Task: estimate the ωB97M-V/SMD//B3LYP-D4 result for the aqueous cleavage of the Ti-O bond of Ti(OH)3-OTi(OH)3 (a cluster model of TiO2) by HO2⁻ (keeping its O-O bond) (3 further explicit waters, etchant at 1 mol/L, a path on which the metal first binds the new group) (remark: this method missed its lab check; includes the metal's uptake of water; the metal may hold too few waters; forms with a further bridge, which can be much lower, were left out).
Answer: fourth transition-state free energy with respect to infinitely separated reactants (titanium–oxygen bond cleavage, 25 °C) -40.7 kJ/mol and G$_{rel}$ of the product complex (25 °C, reference: infinitely separated reactants) -48.9 kJ/mol

Task: estimate the ωB97M-V/C-PCM//B3LYP-D4 result for Si–O bond cleavage in SiF$_{3}$-OTi(OH)$_{3}$ (titanium silicate cluster model) by HF in aqueous solution (3 additional explicit water molecules, 1 M etchant, associative mechanism) (remark: this method missed its lab check; in ωB97M-V/SMD it lies below a neighboring minimum, so is no barrier from that side; includes the metal's uptake of water; the metal may hold too few waters; forms with a further bridge, which can be much lower, were left out).
Answer: ΔG‡ of TS4 (H transfer) measured from the separated reactants at 25 °C 0.2 kJ/mol

Q: What does ωB97M-V/SMD//B3LYP-D4 give for the aqueous cleavage of the Si-Si bond of SiH(SiH3)F-SiH3 (a cluster model of silicon) by NH2O⁻ (3 further explicit waters, etchant at 1 mol/L, associative path) (remark: this method missed its lab check; in ωB97M-V/SMD it lies below a neighboring minimum, so is no barrier from that side)?
A: The ΔG‡ of TS4 (H transfer) measured from the separated reactants at 25 °C is 8.7 kJ/mol.

Q: What does r2SCAN-D4/SMD//B3LYP-D4 give for Si–Si bond scission by aqueous HF$_{2}$⁻ in SiF$_{3}$-Si(SiH$_{3}$)$_{2}$GeH$_{3}$ (SiGe cluster model) (3 additional explicit water molecules, 1 M etchant, associative mechanism) (remark: this method missed its lab check; in ωB97M-V/SMD it lies below a neighboring minimum, so is no barrier from that side)?
A: The ΔG‡ of TS4 (H transfer) measured from the separated reactants at 25 °C is -23.0 kJ/mol.

Task: estimate the ωB97M-V/C-PCM//B3LYP-D4 result for the aqueous cleavage of the Si-Si bond of SiH$_{3}$-SiH$_{3}$ (a cluster model of silicon) by F⁻ (6 additional explicit water molecules, 1 M etchant, associative mechanism) (remark: this method missed its lab check; in ωB97M-V/SMD it lies below a neighboring minimum, so is no barrier from that side).
Answer: ΔG‡ of TS4 (H transfer) measured from the separated reactants at 25 °C 71.4 kJ/mol

Task: estimate the LC-ωPBE-D3(BJ)/SMD//B3LYP-D4 result for the aqueous cleavage of the Zr-O bond of ZrF3-OSi(OH)3 (a cluster model of a silicate of Zr) by HF with H3O⁺ (3 further explicit waters, etchant at 1 mol/L, its parts already together, a path on which the metal first binds the new group) (remark: this method missed its lab check; includes the metal's uptake of water; the metal may hold too few waters; forms with a further bridge, which can be much lower, were left out).
Answer: fourth transition-state free energy with respect to infinitely separated reactants (zirconium–oxygen bond cleavage, 25 °C) -44.8 kJ/mol and G$_{rel}$ of the product complex (25 °C, reference: infinitely separated reactants) -64.7 kJ/mol

Task: estimate the ωB97M-V/SMD//B3LYP-D4 result for Si–O bond cleavage in the tin silicate cluster model SiF$_{3}$–OSn(OH)$_{3}$ by F⁻ in aqueous solution (3 additional explicit water molecules, 1 M etchant, associative mechanism) (remark: this method missed its lab check; in ωB97M-V/SMD it lies below a neighboring minimum, so is no barrier from that side; includes the metal's uptake of water; the metal may hold too few waters; forms with a further bridge, which can be much lower, were left out).
Answer: ΔG‡ of TS4 (H transfer) measured from the separated reactants at 25 °C -76.6 kJ/mol

Task: estimate the LC-ωPBE-D3(BJ)/SMD//B3LYP-D4 result for hydrolysis of the Si–O bond in the SiO$_{2}$ cluster model SiF$_{3}$-OSi(OH)$_{3}$ by H2O in aqueous solution (with 1 more explicit water, in pure H2O, adduct-forming associative path) (remark: this method missed its lab check).
Answer: fourth transition-state free energy with respect to infinitely separated reactants (silicon–oxygen bond cleavage, 25 °C) 39.2 kJ/mol and G$_{rel}$ of the product complex (25 °C, reference: infinitely separated reactants) 29.3 kJ/mol

Q: What does DLPNO-CCSD(T)/CBS//B3LYP-D4 plus ωB97M-V/SMD solvation give for the aqueous oxidation of the Si-H bond of SiH(NH$_{2}$)$_{2}$-H (a cluster model of H-rich nitride or polysilazane) by H$_{2}$O$_{2}$ (3 additional explicit water molecules, 1 M etchant, stepwise oxidation) (remark: this method missed its lab check)?
A: The ΔG‡ of TS4 measured from the separated reactants at 25 °C (step with 3 H transfers) is 43.3 kJ/mol, the relative Gibbs energy of intermediate 4 (adduct, 25 °C, separated reactants taken as zero) is -33.8 kJ/mol, the Gibbs energy of the fifth transition state relative to the separated reactants (H-O forms, Si-H breaks and O-O breaks, 25 °C) is 13.2 kJ/mol and the G$_{rel}$ of the product complex (25 °C, reference: infinitely separated reactants) is -479.3 kJ/mol.

Q: What does r2SCAN-D4/SMD//B3LYP-D4 give for wet-etch cleavage of the Si–Sb linkage in SiF$_{3}$–SbH$_{2}$ by HF$_{2}$⁻ in aqueous solution, a cluster model for antimony-doped silicon (3 additional explicit water molecules, 1 M etchant, associative mechanism) (remark: this method missed its lab check)?
A: The ΔG‡ of TS4 (H transfer) measured from the separated reactants at 25 °C is -28.6 kJ/mol and the G$_{rel}$ of the product complex (25 °C, reference: infinitely separated reactants) is -124.4 kJ/mol.

Q: What does PBE0-D3(BJ)/SMD//B3LYP-D4 give for the aqueous cleavage of the Si-N bond of Si(NH2)2(OH)-NHSiH3 (a cluster model of silicon nitride) by water (4 further explicit waters, in pure water, associative path) (remark: this method missed its lab check; in ωB97M-V/SMD it lies below a neighboring minimum, so is no barrier from that side)?
A: The ΔG‡ of TS4 (H transfer) measured from the separated reactants at 25 °C is 20.0 kJ/mol.

Q: What does LC-ωPBE-D3(BJ)/SMD//B3LYP-D4 give for Hf–O bond cleavage by H$_{3}$PO$_{4}$ in the hafnium silicate cluster model HfF$_{3}$-OSi(OH)$_{3}$ in aqueous solution (3 extra explicit H2O, [etchant] = 1 M, incoming ligand coordinates to the metal first) (remark: this method missed its lab check; includes the metal's uptake of water; the metal may hold too few waters; forms with a further bridge, which can be much lower, were left out)?
A: The fourth transition-state free energy with respect to infinitely separated reactants (hafnium–oxygen bond cleavage, 25 °C) is -56.5 kJ/mol.

Task: estimate the r2SCAN-D4/SMD//B3LYP-D4 result for the aqueous cleavage of the Ge-O bond of Ge(OH)3-OGe(OH)3 (a cluster model of GeO2) by oxalic acid (3 further explicit waters, etchant at 1 mol/L, associative path) (remark: this method missed its lab check).
Answer: ΔG‡ of TS4 (H transfer) measured from the separated reactants at 25 °C 0.6 kJ/mol, relative Gibbs energy of intermediate 4 (adduct, 25 °C, separated reactants taken as zero) -1.0 kJ/mol, relative Gibbs free energy of TS5 (2 H transfers, 25 °C, separated reactants = 0) 12.2 kJ/mol, Gibbs free energy of the fifth intermediate (adduct) relative to the separated reactants at 25 °C 8.2 kJ/mol and G$_{rel}$ of the product complex (25 °C, reference: infinitely separated reactants) -4.1 kJ/mol

Task: estimate the PBE0-D3(BJ)/SMD//B3LYP-D4 result for Si–C bond cleavage in the SiC or SiCO cluster model SiF$_{3}$-C(SiH$_{3}$)$_{3}$ by HF$_{2}$⁻ in aqueous solution (3 additional explicit water molecules, 1 M etchant, associative mechanism) (remark: this method missed its lab check; in ωB97M-V/SMD it lies below a neighboring minimum, so is no barrier from that side).
Answer: ΔG‡ of TS4 measured from the separated reactants at 25 °C (step with 2 H transfers) 71.4 kJ/mol

Q: What does PBE0-D3(BJ)/SMD//B3LYP-D4 give for OH⁻-mediated Si–N bond scission in the SiCN model cluster SiF$_{3}$-N(CH$_{3}$)$_{2}$ in water (3 additional explicit water molecules, 1 M etchant, associative mechanism) (remark: this method missed its lab check; no saddle was found, so a constrained structure stands in for it)?
A: The fourth transition-state free energy with respect to infinitely separated reactants (silicon–nitrogen bond cleavage, 25 °C) is -54.1 kJ/mol.

Task: estimate the ωB97M-V/C-PCM//B3LYP-D4 result for the H$_{3}$PO$_{4}$-induced splitting of the Si–N bond in a water-solvated silicon nitride cluster (Si(NH$_{2}$)$_{2}$(OH)-NHSiH$_{3}$) (1 M etchant, no further explicit water, associative path) (remark: this method missed its lab check).
Answer: fourth transition-state free energy with respect to infinitely separated reactants (silicon–nitrogen bond cleavage, 25 °C) -19.6 kJ/mol and G$_{rel}$ of the product complex (25 °C, reference: infinitely separated reactants) -48.8 kJ/mol

Task: estimate the ωB97M-V/SMD//B3LYP-D4 result for aqueous-phase Si–N bond scission by HF + H$_{3}$O⁺ in the SiCN model cluster Si(NH$_{2}$)$_{3}$-N(CH$_{3}$)SiH$_{3}$ (associative mechanism, 3 additional explicit waters, preformed etchant complex at 1 mol/L) (remark: this method missed its lab check).
Answer: ΔG (separated reactants → TS4, Si–F bond forms, T = 25 °C) -78.3 kJ/mol, relative Gibbs energy of intermediate 4 (adduct, 25 °C, separated reactants taken as zero) -155.7 kJ/mol, Gibbs energy of the sixth transition state relative to the separated reactants, H transfer, 25 °C -118.5 kJ/mol, free-energy change for forming the sixth intermediate (adduct) from the separated reactants at 25 °C -132.1 kJ/mol and Gibbs energy of the seventh transition state relative to the separated reactants, Si-N breaks, 25 °C -113.8 kJ/mol

Q: What does ωB97M-V/C-PCM//B3LYP-D4 give for HF$_{2}$⁻-mediated In–O bond scission in the In$_{2}$O$_{3}$ model cluster InF$_{2}$(H$_{2}$O)-OIn(OH)$_{2}$(H$_{2}$O) in water (3 extra explicit H2O, [etchant] = 1 M, incoming ligand coordinates to the metal first) (remark: this method missed its lab check; includes the metal's uptake of water; the metal may hold too few waters; forms with a further bridge, which can be much lower, were left out)?
A: The fourth transition-state free energy with respect to infinitely separated reactants (indium–oxygen bond cleavage, 25 °C) is -89.3 kJ/mol and the G$_{rel}$ of the product complex (25 °C, reference: infinitely separated reactants) is -112.7 kJ/mol.

Task: estimate the ωB97M-V/SMD//B3LYP-D4 result for water attack facilitated by H$_{3}$PO$_{4}$(aq) on the SiN_x model cluster Si(OH)$_{3}$-NHSi(NH$_{2}$)$_{3}$ with rupture of the Si–N bond (3 additional explicit water molecules, 1 M etchant, associative mechanism) (remark: this method missed its lab check).
Answer: ΔG(TS4) vs. separated reactants (Si-N breaks, H transfer, 25 °C) 27.1 kJ/mol and G$_{rel}$ of the product complex (25 °C, reference: infinitely separated reactants) -43.2 kJ/mol

Q: What does ωB97M-V/C-PCM//B3LYP-D4 give for the SiON wet-etch step in which H$_{3}$PO$_{4}$ cleaves the Si-O bond of the model cluster SiF$_{3}$-OSi(NH$_{2}$)$_{3}$ in water (3 additional explicit water molecules, 1 M etchant, associative mechanism) (remark: this method missed its lab check)?
A: The ΔG‡ of TS4 (H transfer) measured from the separated reactants at 25 °C is -1.8 kJ/mol, the relative Gibbs energy of intermediate 4 (adduct, 25 °C, separated reactants taken as zero) is -12.3 kJ/mol, the free-energy difference at 25 °C (fifth transition state, with Si–O cleavage, minus separated reactants) is -4.3 kJ/mol and the G$_{rel}$ of the product complex (25 °C, reference: infinitely separated reactants) is -15.5 kJ/mol.

Task: estimate the PBE0-D3(BJ)/SMD//B3LYP-D4 result for aqueous-phase acidic hydrolysis of the silicon–nitrogen bond by H$_{3}$O⁺ in silicon nitride modeled as the Si(NH$_{2}$)$_{2}$(OH)-NHSiH$_{3}$ cluster (2 additional explicit water molecules, 1 M etchant, associative mechanism) (remark: this method missed its lab check).
Answer: ΔG‡ of TS4 measured from the separated reactants at 25 °C (step with 2 H transfers) -23.6 kJ/mol, relative Gibbs energy of intermediate 4 (adduct, 25 °C, separated reactants taken as zero) -82.4 kJ/mol, free-energy difference at 25 °C (fifth transition state, with Si–N cleavage, minus separated reactants) -63.3 kJ/mol and G$_{rel}$ of the product complex (25 °C, reference: infinitely separated reactants) -121.2 kJ/mol

Q: What does ωB97M-V/C-PCM//B3LYP-D4 give for the aqueous cleavage of the Si-N bond of Si(NHSiH3)2F-NHSiH3 (a cluster model of silicon nitride) by HF with H3PO4 (3 further explicit waters, etchant at 1 mol/L, its parts already together, associative path) (remark: this method missed its lab check; in ωB97M-V/SMD it lies below a neighboring minimum, so is no barrier from that side)?
A: The ΔG‡ of TS4 measured from the separated reactants at 25 °C (step with 2 H transfers) is -4.9 kJ/mol.

Q: What does ωB97M-V/C-PCM//B3LYP-D4 give for Si–N bond cleavage in Si(NH$_{2}$)F$_{2}$-N(SiH$_{3}$)$_{2}$ (a silicon nitride cluster model) by OH⁻ with N(CH$_{3}$)$_{4}$⁺ in aqueous solution (associative mechanism, 3 additional explicit waters, preformed etchant complex at 1 mol/L) (remark: this method missed its lab check)?
A: The fourth transition-state free energy with respect to infinitely separated reactants (silicon–nitrogen bond cleavage, 25 °C) is -1.9 kJ/mol and the G$_{rel}$ of the product complex (25 °C, reference: infinitely separated reactants) is -77.3 kJ/mol.

Q: What does ωB97M-V/C-PCM//B3LYP-D4 give for the rupture of the Si–N linkage of Si(OH)F$_{2}$-NHSiH$_{3}$, a molecular model of silicon nitride, by F⁻ together with NH$_{4}$⁺ in aqueous medium (associative mechanism, 3 additional explicit waters, preformed etchant complex at 1 mol/L) (remark: this method missed its lab check)?
A: The fourth transition-state free energy with respect to infinitely separated reactants (silicon–nitrogen bond cleavage, 25 °C) is 18.5 kJ/mol and the G$_{rel}$ of the product complex (25 °C, reference: infinitely separated reactants) is -36.2 kJ/mol.

Q: What does r2SCAN-D4/SMD//B3LYP-D4 give for the Si–O cleavage reaction Si(CH$_{3}$)(OH)$_{2}$–OSi(OH)$_{3}$ + HF$_{2}$⁻ + NH$_{4}$⁺ in water (cluster model of low-κ OSG) (associative mechanism, 3 additional explicit waters, preformed etchant complex at 1 mol/L) (remark: this method missed its lab check; in ωB97M-V/SMD it lies below a neighboring minimum, so is no barrier from that side)?
A: The fourth transition-state free energy with respect to infinitely separated reactants (silicon–oxygen bond cleavage, 25 °C) is 41.2 kJ/mol.

Task: estimate the PBE0-D3(BJ)/SMD//B3LYP-D4 result for the aqueous cleavage of the Si-Ge bond of SiF3-Ge(SiH3)3 (a cluster model of SiGe) by OH⁻ (3 further explicit waters, etchant at 1 mol/L, associative path) (remark: this method missed its lab check; in ωB97M-V/SMD it lies below a neighboring minimum, so is no barrier from that side).
Answer: ΔG‡ of TS4 (H transfer) measured from the separated reactants at 25 °C -59.0 kJ/mol and G(TS5) − G(separated reactants) for H transfer at 25 °C -59.2 kJ/mol